First-principles data

Within rev-vdW-DF2, the band of the O-H stretch of hydrogen-bonded OH bonded to Si (one mode per cell) at the reacting site after the step O-H* + Ru(EtCp)(dmpd) → O-Ru(EtCp)* + Hdmpd (dmpd = 2,4-dimethylpentadienyl) on α-cristobalite SiO2(101) with 4.9 single silanols per nm² (1.6 nm² cell) (remark: not checked against measurements; the product may have lower forms) is found to have an infrared intensity (per cell, field normal to the surface) of 24 km/mol. Within PBEsol, the band of the wag of SiH2 bonded to Ge and Si (mixed with the twist of SiH2 bonded to Ge and Si; one mode per cell) at the reacting site after the step Si2H6(g) → Si2H5* + H* (at the two atoms of one dimer (bare Si and bare Ge)) on clean Si(001)-2×1 (2.4 nm² cell) (remark: not checked against measurements; the product may have lower forms) is found to have an infrared intensity (per cell, field normal to the surface) of 2.1 km/mol. Within r2SCAN+rVV10, the band of the scissor of NH2 bonded to Si (4 modes per cell) at the reacting site before the step N-H* + Hf(MeCp)2Me(OMe) → N-Hf(MeCp)2(OMe)* + CH4 on β-Si$_{3}$N$_{4}$(0001) functionalized with NH$_{2}$ at 6.0/nm² and NH at 6.0/nm² (A$_{cell}$ = 1.5 nm²) (remark: not checked against measurements) is found to have an infrared intensity (per cell, field normal to the surface) of 120 km/mol. Within r2SCAN+rVV10, the band of the Si-H stretch of SiH bonded to three C (one mode per cell) at the reacting site before the step SiH2(g) + H* → SiH3* (at a surface Si atom at a step's edge; with very narrow terraces) on H-terminated 4H-SiC(000$\bar{1}$) with bilayer steps (A$_{cell}$ = 2.6 nm²) (remark: not checked against measurements) is found to have an infrared intensity (per cell, field normal to the surface) of 6.5 km/mol. The band of the bend of OH bonded to three Al (the lower in wavenumber of 2 such; 7 modes per cell) on chlorinated α-Al2O3(0001), with 5.1 terminal Cl and 5.1 bridging OH per nm² (A$_{cell}$ = 1.4 nm²) was studied in PBEsol (remark: not checked against measurements; less sure, as it couples to atoms that were held), where its infrared intensity (per cell, field normal to the surface) equals 260 km/mol. The band of the symmetric Si-C stretch of CH3 bonded to Si (one mode per cell) at the reacting site after the step O-H* + SiMe3(NMe2) → O-SiMe3* + HNMe2 on hydroxylated monoclinic HfO2(-111), with 2.3 terminal OH and 2.3 bridging OH per nm² (1.3 nm² cell) was studied in r2SCAN+rVV10 (remark: not checked against measurements; the product may have lower forms), where its infrared intensity (per cell, field normal to the surface) equals 0.0 km/mol. The band of the skeletal bend at Al bonded to four N (mixed with the antisymmetric Al-N stretch of N bonded to three Al and Si; skeletal bend at Si bonded to three C and N; the lower in wavenumber of 2 such; one mode per cell) at the reacting site after the step SiMe3(NMe2) → SiMe3* + NMe2* on bare AlN(10-10) (A$_{cell}$ = 0.9 nm²) was studied in PBEsol (remark: not checked against measurements; the product may have lower forms), where its infrared intensity (per cell, field normal to the surface) equals 1.4 km/mol. The band of the rock of AsH2 bonded to Si (one mode per cell) at the reacting site after the step AsH3(g) → AsH2* + H* (at the two atoms of one dimer (bare Si and bare Si)) on clean Si0.5Ge0.5(001)-2×1 (2.5 nm² cell) was studied in PBEsol (remark: not checked against measurements; the product may have lower forms; rough, from few k-points), where its infrared intensity (per cell, summed over both in-plane directions) equals 64 km/mol. Within rev-vdW-DF2, the band of the bend of SiH bonded to two Cl and Ge (the lower in wavenumber of 2 such; one mode per cell) at the reacting site after the step SiH2Cl2(g) → SiHCl2* + H* (at two bonded surface atoms (bare Ge and bare Ge)) on Ge(110) with adsorbed H covering the rest of the surface (A$_{cell}$ = 1.4 nm²) (remark: not checked against measurements; the product may have lower forms) is found to have an infrared intensity (per cell, field normal to the surface) of 63 km/mol. The band of the antisymmetric Ru-O stretch of O bonded to three Ru (8 modes per cell) on Ru(0001), with a quarter layer of O in hcp hollows (2×2) (A$_{cell}$ = 1.0 nm²) was studied in rev-vdW-DF2 (remark: not checked against measurements), where its infrared intensity (per cell, field normal to the surface) equals 0.0 km/mol.